{"compound": "otherwise clean Si(001)-2×1", "system": "reaction PH* → P* + H* (decomposition of an adsorbed fragment; the group's H moves to a surface Si atom that is two bonds from its site) bridging the two atoms of one dimer (Si and Si), 2.36 nm² cell", "method": "HSE06-D3(BJ)//r2SCAN+rVV10", "remark": "not checked against measurements; the path was followed in a higher electronic state", "reaction energy [eV]": 0.12}
{"compound": "reaction CN* → C* + N* on Rh(111) precovered with 5.0 CH3C per nm²", "system": "slab area 1.01 × 10⁻¹⁴ cm² per cell", "method": "r2SCAN+rVV10//rev-vdW-DF2", "remark": "not checked against measurements; the slab's lower magnetic state isn't used", "surface reaction energy ΔE, each adsorbate in its own cell [eV]": -0.16}
{"compound": "the reaction CH2OH* → HCHO* + H* on Co(0001)", "method": "r2SCAN+rVV10//rev-vdW-DF2", "remark": "not checked against measurements", "surface reaction energy ΔE, each adsorbate in its own cell [eV]": -0.54}
{"compound": "bare Mo(110)", "system": "reaction Ru(tmm)(CO)3 → C7H5O3Ru* + H* (by C-H scission; Ru(tmm)(CO)3 = tricarbonyl(trimethylenemethane)ruthenium), 1.12 nm² cell", "method": "RPBE//r2SCAN+rVV10", "remark": "not checked against measurements", "energy change of reaction from isolated reactants to adsorbed products [eV]": -2.84}
{"compound": "conversion of MoCl4* and H* into MoCl3* and HCl* over the silicon-terminated (10-11) facet of hexagonal MoSi2", "method": "RPBE//rev-vdW-DF2", "remark": "this method puts whole depositions too far uphill; the surface itself rearranges", "surface reaction energy ΔE, each adsorbate in its own cell [eV]": 0.32}
{"compound": "fluorinated monoclinic HfO2(001), with 7.6 bridging F per nm²", "system": "etch step HCl(g) → Cl (on 1 Hf) + H (on 1 O) (HCl splitting its H-Cl bond, starting over Hf and O), 1.06 nm² cell", "method": "ωB97M-V//r2SCAN+rVV10", "remark": "not checked against measurements; the surface is metastable, as it has a lower form", "ΔE from the separated reactants to the product [eV]": -1.47}
{"compound": "the reaction Hdmap* → dmap* + H* on Ni/Si-terminated NiSi(111)", "system": "Hdmap: 1-dimethylamino-2-propanol, dmap: 1-dimethylamino-2-propoxide", "method": "RPBE//rev-vdW-DF2", "remark": "not checked against measurements", "surface reaction energy ΔE, each adsorbate in its own cell [eV]": -1.21}
{"compound": "dissociation of adsorbed SiClOH into adsorbed SiOH and adsorbed Cl on the Ru/Si-terminated (110) surface of CsCl-type RuSi", "method": "r2SCAN+rVV10//rev-vdW-DF2", "remark": "not checked against measurements", "surface reaction energy ΔE, each adsorbate in its own cell [eV]": 0.43}
{"compound": "reaction NH* + O* → OH* + N* on Ru(10-15)", "method": "rev-vdW-DF2", "remark": "not checked against measurements", "surface reaction energy ΔE, each adsorbate in its own cell [eV]": 0.15}
{"compound": "otherwise clean Si(001)-2×1, with its top layer of Ge", "system": "reaction C2H5* → H* + C2H4(g) (β-hydride elimination; the group's β H atom goes to a surface Ge atom that is two bonds from its site) at the two atoms of one dimer (Ge-C2H5 and Ge-H), 2.36 nm² cell", "method": "HSE06-D3(BJ)//r2SCAN+rVV10", "remark": "not checked against measurements; a state with two lone dangling bonds may have a lower, spin-polarized form; its electronic state is in doubt", "overall reaction energy, products separated [eV]": 2.10, "desorption energy of the gas-phase product [eV]": 0.67}
{"compound": "clean W(110) surface", "system": "reaction Ru(tmm)(CO)3 → Ru(tmm)(CO)2* + CO* (Ru(tmm)(CO)3 = tricarbonyl(trimethylenemethane)ruthenium) at a full inhibitor layer of acetic acid (bound by AcOH → C2H3O2* + ½ H2; 7.4 per nm²), less one molecule per cell,, 1.48 nm² of surface per supercell", "method": "r2SCAN+rVV10", "remark": "not checked against measurements; the inhibitors move aside, over an unknown barrier", "energy change of reaction from isolated reactants to adsorbed products [eV]": -0.33}
{"compound": "the reaction SiH3N(C(CH3)(NCH(CH3)2))(CH(CH3)2)* → SiH2N(C(CH3)(NCH(CH3)2))(CH(CH3)2)* + H* on Co/Si-terminated CoSi(100)", "method": "rev-vdW-DF2", "remark": "not checked against measurements", "surface reaction energy ΔE, each adsorbate in its own cell [eV]": -0.16}
{"compound": "the reaction COOH* → CO* + OH* on Si-terminated C49-TiSi2(021) (axes a < c < b)", "method": "optB88-vdW//rev-vdW-DF2", "remark": "not checked against measurements", "surface reaction energy ΔE, each adsorbate in its own cell [eV]": -0.81}
{"compound": "non-crystalline Al2O3 with 7.2 surface OH groups per square nanometer", "system": "reaction [C5H9O2]* + MoCl5 → Cl* + [C5H9O2]MoCl4 at a full inhibitor layer of pivalic acid (bound by tBuCOOH + OH* → C5H9O2* + H2O; 3.6 per nm²), less one molecule per cell,, 1.11 nm² of surface per supercell", "method": "r2SCAN+rVV10", "remark": "not checked against measurements; one patch of a glass that a learned potential made; the slab has a lower form", "reaction energy between isolated reactants and isolated products [eV]": 0.03}
{"compound": "α-cristobalite SiO2(101) with 4.9 single silanols per nm²", "system": "reaction Ga-O-H* + Hf(NMe2)4 → Ga-O-Hf(NMe2)3* + HNMe2 (next cycle's ligand exchange; following O-H* + GaMe3 → O-GaMe2* + CH4 and then O-GaMe2* + H2O → O-GaMe(OH)* + CH4 and then O-GaMe(OH)* + H2O → O-Ga(OH)2* + CH4; the grafted Ga is bonded to one O and one OH of the surface), 1.63 nm² cell", "method": "RPBE//r2SCAN+rVV10", "remark": "not checked against measurements", "reaction energy at the most stable site found, from separated reactants to separated products [eV]": -0.75}
{"compound": "the reaction CH3NCH2* → CH3NCH* + H* on N-terminated ε-TaN(10-11)", "method": "rev-vdW-DF2", "remark": "not checked against measurements", "surface reaction energy ΔE, each adsorbate in its own cell [eV]": -0.72}
{"compound": "a-Si3N4 with 4.3 NH2/nm² and 4.3 NH/nm²", "system": "reaction [C3H4F3S]* + MoO2Cl2 → Cl* + [C3H4F3S]MoO2Cl at a full inhibitor layer of CF3C2H4SH (bound by CF3C2H4SH + NH2* → C3H4SF3* + NH3; 3.4 per nm²), less one molecule per cell,, 1.16 nm² of surface per supercell", "method": "HSE06-D3(BJ)//r2SCAN+rVV10", "remark": "not checked against measurements; its edge-sharing tetrahedra may be unusually reactive; one patch of a glass that a learned potential made; the by-product is still bonded; the reference layer relaxed to a lower form; the slab has a lower form", "energy of reaction for forming the intermediate from isolated reactants (by-product not yet released) [eV]": 0.45}
{"compound": "reaction TiNI3* + H* → TiNI2* + HI* on the N/Ti-terminated TiN(100) surface", "method": "rev-vdW-DF2", "remark": "this method puts whole depositions too far uphill", "surface reaction energy ΔE, each adsorbate in its own cell [eV]": 1.34}
{"compound": "cleavage of hydrogen from surface-bound CH3C(CH)CH, with CH3C(C)CH and H both staying adsorbed, on Mo3Si(110) terminated by silicon", "method": "optB88-vdW//rev-vdW-DF2", "remark": "not checked against measurements", "surface reaction energy ΔE, each adsorbate in its own cell [eV]": 0.36}
{"compound": "reaction AlH3I* + Cu* → AlH2I* + CuH* on Cu(111)", "method": "RPBE//rev-vdW-DF2", "remark": "this method puts whole depositions too far uphill; a bond is so stretched that an adsorbate may be little more than its pieces", "surface reaction energy ΔE, each adsorbate in its own cell [eV]": 0.04}
{"compound": "otherwise H-passivated 4H-SiC(11-20)", "system": "reaction C2H2(g) → C2H2* (addition to dangling bonds; one C atom bonds to each site) at two top atoms that surface each other across a trough (bare Si and bare C), slab model with a 1.07 nm² lateral cell", "method": "RPBE//r2SCAN+rVV10", "remark": "not checked against measurements", "ΔE_rxn from the separated reactants to the product [eV]": -3.88}
{"compound": "Si(001)-(2×1):H with a single P atom directly beneath the reaction site", "system": "reaction SiH2(g) + H* → SiH3* (insertion in a surface bond) at a surface Si atom, slab model with a 2.36 nm² lateral cell", "method": "rev-vdW-DF2//r2SCAN+rVV10", "remark": "not checked against measurements; a structure isn't fully relaxed", "ΔE_rxn from the separated reactants to the product [eV]": -2.74}
{"compound": "the reaction Al(C2H5)3F* + RuF4* → Al(C2H5)2F* + Ru(C2H5)F4* on Al-terminated RuAl(100)", "method": "r2SCAN+rVV10//rev-vdW-DF2", "remark": "this method puts whole depositions too far uphill", "surface reaction energy ΔE, each adsorbate in its own cell [eV]": -0.32}
{"compound": "the reaction COOH* → CO* + OH* on Al/Ni-terminated NiAl(110)", "method": "r2SCAN+rVV10//rev-vdW-DF2", "remark": "not checked against measurements", "surface reaction energy ΔE, each adsorbate in its own cell [eV]": -0.65}
{"compound": "the reaction HCOOH* → COOH* + H* on Ir(111)", "method": "rev-vdW-DF2", "remark": "not checked against measurements", "surface reaction energy ΔE, each adsorbate in its own cell [eV]": -0.70}